Simulation summary

Formula & Space group & Functional & Remark & Result \\
\hline
rhombohedral TaAl & R$\bar{3}$m & DFT-PBE & - & volume 17.3 Å3/atom \\
rhombohedral Al$_4$C$_2$Si & R3m & PET-MAD-S 1.6 (machine-learned potential) & doubtful: it relaxed to a cell whose proportions differ from the given one's by over 8% & G$_H$ 33.98 GPa; Young's modulus (Voigt–Reuss–Hill average) 91.82 GPa; c$_{11}$ 165.9 GPa; c$_{12}$ 56.84 GPa; c$_{13}$ 71.96 GPa; c$_{33}$ 197.8 GPa \\